DFT results

1. Rb₂CuAuCl₂Br₄(100) slab (space group I4/mmm, tetragonal), 11.1 Å film: DFT (r2SCAN) E_vac − E_CBM 5.50 eV
2. Hf5Ga2Sb (space group Fmmm): r²SCAN+SOC mean density of states in a window of roughly ±0.4 eV centred on E_F 0.927 states/eV per atom